{"formula": "antipolar o-ZrO2 (011) film (Pbca, freestanding, 5 cation layers thick)", "case": "orientation given in the axes of a 10.1 × 5.3 × 5.1 Å cell, both faces clean", "xc": "r2SCAN on r2SCAN+rVV10 geometries", "remark": "not checked against measurements", "E_surf (mean of both faces) [J m⁻²]": 1.69, "E_rel (reference: bulk monoclinic P21/c) [meV per cation]": 817.1, "E_rel of the parent crystal (reference: bulk monoclinic P21/c) [meV per cation]": 39.8, "absolute electrostatic potential energy difference between the vacuum regions on either side of the slab [eV]": 0.01}
{"formula": "freestanding (010)-oriented nonpolar Pbcn Hf0.5Zr0.5O2 thin film with a thickness of 6 cation layers", "case": "indexed using lattice parameters 4.9, 5.7 and 5.2 Å, alternating planes of hafnium and zirconium, uptake of 1 H2O per 26 Å² cell on each face", "xc": "r2SCAN+rVV10", "remark": "this method missed its lab check; it may have no barrier to the lower form; only metastable", "E_surf (mean of both faces, relative to the crystal and free H2O at 0 K) [J m⁻²]": 0.75, "average adsorption energy E_ads per H2O molecule, referenced to the clean slab (negative if favourable) [eV]": -1.406}
{"formula": "unsupported 8-cation-layer (101) slab cleaved from ferroelectric o-HfO2 (Pca21)", "case": "polarization along c, 1 F⁻ adsorbed on the positive surface and 1 O replaced by F on the negative surface per 36 Å² cell", "xc": "HSE06 on r2SCAN+rVV10 geometries", "remark": "not checked against measurements", "E_surf (mean of both faces, relative to the crystal and free HF and H2O at 0 K) [J m⁻²]": 1.02, "formation energy relative to bulk monoclinic P21/c and gas-phase HF and H2O at 0 K [meV per cation]": 363.4, "E_rel of the parent crystal (reference: bulk monoclinic P21/c) [meV per cation]": 72.4, "formation energy per surface charge pair from the bare film and HF, with H2O as byproduct (negative values are favorable) [eV]": -4.083, "vacuum level on the side the polarization points toward minus that on the opposite side [eV]": -0.58, "ionisation energy minus that of the adsorbate-free film (taken from the bulk valence band edge, mean of both sides) [eV]": 0.63}